First-principles data

Within r2SCAN+rVV10//rev-vdW-DF2, the loss of one H atom from adsorbed CH3CH(CH3)CH3 to the Ru(10-11) surface, leaving CH3C(CH3)CH3* and H* (remark: the same calculation in rev-vdW-DF2 missed its lab check) is found to have an activation barrier relative to the adsorbed reactant of 0.66 eV and a transition-state energy relative to the gas-phase reactant of -0.05 eV.

the reaction Mo(C6H6)2* → Mo(cyclo[CCHCHCHCHCH])(C6H6)* + H* on Mo(110) precovered with 9.1 NH per nm² (slab area 1.75 × 10⁻¹⁴ cm² per cell) was studied in r2SCAN+rVV10//rev-vdW-DF2 (remark: the same calculation in rev-vdW-DF2 missed its lab check on clean surfaces' barriers; the layer rearranges into a higher form than its reference, and a lower one may exist; the barrier may be too high, as the path starts above the reactants' lowest state), where its activation barrier relative to the adsorbed reactant equals 1.04 eV.

Within r2SCAN+rVV10//rev-vdW-DF2, the surface reaction CHC(O)O_ads → CO2_ads + CH_ads over Rh(211) (remark: the same calculation in rev-vdW-DF2 missed its lab check; the slab's lower magnetic state isn't used) is found to have an activation barrier relative to the adsorbed reactant of 0.69 eV.